Calculated properties

formula & space group & case & method & remark & result \\
\hline
4H-SiC & P63mc & Ni on Si's site, on the hexagonal site of Si, net spin 2 μB at charge 0 and 3 μB at charge -1 & HISS & such values missed their lab check & emission width at 0 K (electron capture at charge 0) 0.36 eV; emission width at 0 K (hole capture at charge -1) 0.35 eV \\
monoclinic HfO$_2$ & - & Bi-on-Hf substitution ($\mathrm{Bi_{Hf}}$), total magnetic moment 1 μB for q = 0 and 0 μB for q = -1 & r²SCAN & one charge is never the lowest (negative U); such values missed their lab check & emission width at 0 K (electron capture at charge 0) 0.55 eV \\
diamond cubic Si & Fd-3m & Au on Si's site, net spin 1 μB at charge 0 and 0 μB at charge -1 & r²SCAN & the spin is unsure; such values missed their lab check & emission width at 0 K (electron capture at charge 0) 0.10 eV \\
β-Si$_3$N$_4$ & No. 176 & O-on-N substitution ($\mathrm{O_{N}}$), 3-coordinate N site, mean N–Si bond length 1.73 Å, spin-only moments 1 μB (charge 0) and 0 μB (charge -1) & HISS & one charge is never the lowest (negative U); such values missed their lab check & emission width at 0 K (hole capture at charge -1) 0.66 eV \\
wurtzite GaN & P63mc & vacancy of Ga, net spin 1 μB at charge -2 and 0 μB at charge -3 & HSE06 & such values missed their lab check & emission width at 0 K (hole capture at charge -3) 0.36 eV \\
Ge & - & Ge vacancy ($\mathrm{V_{Ge}}$), total magnetic moment 2 μB for q = -2 and 1 μB for q = -3 & HISS & the spin is unsure; such values missed their lab check & emission width at 0 K (electron capture at charge -2) 0.09 eV; emission width at 0 K (hole capture at charge -3) 0.06 eV \\
alpha-quartz SiO$_2$ & - & Re-on-Si substitution ($\mathrm{Re_{Si}}$), net spin moment: 1 μB for charge 0, 2 μB for charge -1, metastable defect configuration for charge -1 & DD-r2SCAN & a lower electronic state was found; such values missed their lab check & emission width at 0 K (electron capture at charge 0) 0.67 eV; emission width at 0 K (hole capture at charge -1) 0.63 eV \\
monoclinic ZrO2 & P21/c & Mo on Zr's site, net spin 0 μB at charge +2 and 1 μB at charge +1 & r²SCAN & such values missed their lab check & emission width at 0 K (electron capture at charge +2) 0.54 eV \\
α-Al$_2$O$_3$ & No. 167 & Al vacancy ($\mathrm{V_{Al}}$), total magnetic moment 3 μB for q = +2 and 2 μB for q = +1 & DD-r2SCAN & the same atoms are lower as another defect; such values missed their lab check & emission width at 0 K (electron capture at charge +2) 0.82 eV \\
HfZrO4 & Pc & W on Hf's site, net spin 3 μB at charge -1 and 2 μB at charge -2 & DD-r2SCAN & one charge is never the lowest (negative U); the host also self-traps holes; such values missed their lab check & emission width at 0 K (hole capture at charge -2) 0.51 eV \\